[SevenNet-0 (machine-learned potential)] Sc8C3NS3 (space group R-3m), neutral C vacancy, 30-atom cell, from the pure elements: defect formation energy = 2.19 eV
[optPBE-vdW] RbCuCl3 (space group I4/mmm), neutral O interstitial, 30-atom cell, from the pure elements (remark: doubtful: it includes the strain energy of another functional's geometry): defect formation energy = 0.72 eV
[DFT-PBEsol] monoclinic Y6AsSe5 (space group C2/m, monoclinic), neutral As on the Se site (As_Se) (site 2 of 3), 36-atom host supercell, chemical potentials taken from the elemental phases: defect formation energy = 0.29 eV
[DFT (LDA)] rhombohedral Cu5Rh (space group R32, rhombohedral), neutral vacant Cu site (Va_Cu) (next to 9 Cu and 3 Rh), 24-atom supercell, Cu-rich conditions (remark: doubtful: it includes the strain energy of another functional's geometry): defect formation energy = 1.94 eV
[PET-OMAD-S (machine-learned potential)] trigonal W4Ti2CN5 (space group P3m1, trigonal), neutral vacant Ti site (Va_Ti) (next to 6 N), 48-atom host supercell, chemical potentials taken from the elemental phases: defect formation energy = 2.86 eV
[DFT-PBEsol] triclinic HgCd7S4Se4 (space group P1, triclinic), neutral vacant Cd site (Va_Cd) (site 2 of 7), 32-atom host supercell, chemical potentials taken from the elemental phases: defect formation energy = 3.65 eV
[DFT-HSE06] monoclinic Ta2Hf3C5 (space group C2/m, monoclinic), neutral vacant C site (Va_C) (site 2 of 3), 30-atom host supercell, chemical potentials taken from the elemental phases (remark: doubtful: it includes the strain energy of another functional's geometry): defect formation energy = 0.85 eV
[SevenNet-l3i5 (machine-learned potential)] trigonal Ga2Sc4CN (space group P-3m1, trigonal), neutral Ga on the Sc site (Ga_Sc) (next to 3 C), 32-atom host supercell, chemical potentials taken from the elemental phases: defect formation energy = 1.54 eV
[r2SCAN+D3(BJ)] tetragonal Al6MoZr (space group P4/mmm, tetragonal), neutral O interstitial (O_i), 32-atom host supercell, chemical potentials taken from the elemental phases: defect formation energy = -1.74 eV
[optPBE-vdW] monoclinic Co3Ir3Mo2 (space group Pm, monoclinic), neutral Co on the Ir site (Co_Ir) (site 1 of 3), 32-atom host supercell, chemical potentials taken from the elemental phases (remark: doubtful: it includes the strain energy of another functional's geometry): defect formation energy = 0.41 eV
[DFT-PBEsol] monoclinic TaHf7C6N2 (space group Cm, monoclinic), neutral Ta on the Hf site (Ta_Hf) (site 6 of 7), 48-atom host supercell, chemical potentials taken from the elemental phases: defect formation energy = 0.62 eV
[DFT-PBEsol] triclinic SrAs2S4 (space group P1, triclinic), neutral vacant S site (Va_S) (site 3 of 4), 35-atom host supercell, chemical potentials taken from the elemental phases: defect formation energy = 0.61 eV
[DFT-HSE06] monoclinic TaZr2HfSe8 (space group P2/m, monoclinic), neutral vacant Zr site (Va_Zr) (site 2 of 2), 24-atom host supercell, chemical potentials taken from the elemental phases (remark: doubtful: it includes the strain energy of another functional's geometry): defect formation energy = 7.06 eV
[PET-OMat-S (machine-learned potential)] tetragonal ordered Sc0.5In0.5N (space group P4mm, tetragonal), neutral vacant In site (Va_In) (site 1 of 3), 48-atom host supercell, chemical potentials taken from the elemental phases: defect formation energy = 3.69 eV
[DFT-PBEsol] Zr2TiNi4Sb4 (space group I-42m), neutral Zr vacancy, 33-atom cell, from the pure elements: defect formation energy = 3.90 eV
[DFT (LDA)] Pb2CdSnSe4 (space group P2/m), neutral Sn-on-Cd antisite, 32-atom cell, from the pure elements: defect formation energy = 0.06 eV
[AM05] tetragonal TlRbClBr (space group P4/mmm, tetragonal), neutral Cl on the Br site (Cl_Br), 32-atom host supercell, chemical potentials taken from the elemental phases (remark: doubtful: it includes the strain energy of another functional's geometry): defect formation energy = -0.31 eV
[DFT-PBEsol] orthorhombic CdMgSTe (space group Pmm2, orthorhombic), neutral S on the Te site (S_Te), 32-atom host supercell, chemical potentials taken from the elemental phases: defect formation energy = -0.86 eV
[MACE-MPA-0+D3(BJ) (machine-learned potential)] HfTi2SnS8 (space group P3m1), neutral S vacancy (site 6 of 8), 36-atom cell, from the pure elements: defect formation energy = 1.98 eV
[DFT-r2SCAN] MnAu2 (space group Pnma), neutral Mn vacancy, 24-atom cell, Au-rich: defect formation energy = 0.39 eV
[DFT-r2SCAN] Ca2Ga7Ge (space group P-4m2), neutral Ga vacancy (site 3 of 5), 30-atom cell, from the pure elements: defect formation energy = 0.40 eV
[DFT-HSE06] tetragonal Cu2Au4Ni (space group I4/mmm, tetragonal), neutral Au on the Ni site (Au_Ni), 28-atom host supercell, chemical potentials taken from the elemental phases (remark: doubtful: it includes the strain energy of another functional's geometry): defect formation energy = 0.03 eV
[DFT-HSE06] rhombohedral ordered Zr0.4Ti0.6C (space group R-3m, rhombohedral), neutral vacant Ti site (Va_Ti) (site 2 of 2), 40-atom host supercell, chemical potentials taken from the elemental phases (remark: doubtful: it includes the strain energy of another functional's geometry): defect formation energy = 10.63 eV
[DFT-PBEsol] 4H-GeC, neutral vacant Ge site (Va_Ge) (site 2 of 2), 32-atom supercell, C-rich conditions: defect formation energy = 7.14 eV
[rVV10] VMo2NbS8 (space group Cm), neutral H interstitial, 24-atom cell, from the pure elements: defect formation energy = -0.12 eV
[DFT-PBEsol] Ba3YNb2O9 (space group P-3m1), neutral Nb vacancy, 30-atom cell, from the pure elements: defect formation energy = 12.39 eV
[DFT-r2SCAN] trigonal TiZrSe3Te (space group P3m1, trigonal), neutral Te on the Ti site (Te_Ti), 54-atom host supercell, chemical potentials taken from the elemental phases (remark: doubtful: it includes the strain energy of another functional's geometry): defect formation energy = 3.90 eV
[DFT-HSE06] tetragonal In4PAs2Sb (space group P-42m, tetragonal), neutral vacant P site (Va_P), 32-atom host supercell, chemical potentials taken from the elemental phases (remark: doubtful: it includes the strain energy of another functional's geometry): defect formation energy = 2.67 eV
[rVV10] triclinic AuAsS4 (space group P-1, triclinic), neutral vacant Au site (Va_Au) (site 1 of 2), 36-atom host supercell, chemical potentials taken from the elemental phases: defect formation energy = 0.83 eV
[DFT-PBEsol] rhombohedral Y8As4PSe3 (space group R-3m, rhombohedral), neutral P on the As site (P_As) (site 1 of 2), 32-atom host supercell, chemical potentials taken from the elemental phases: defect formation energy = -0.15 eV
[DFT-HSE06] rhombohedral RuFrF6 (space group R-3m, rhombohedral), neutral Cu interstitial (Cu_i), 24-atom host supercell, chemical potentials taken from the elemental phases: defect formation energy = -0.45 eV
[vdW-DF-cx] hexagonal In3Rh2Ti3 (space group P-62m, hexagonal), neutral Ti on the In site (Ti_In), 24-atom host supercell, chemical potentials taken from the elemental phases (remark: doubtful: it includes the strain energy of another functional's geometry): defect formation energy = 0.76 eV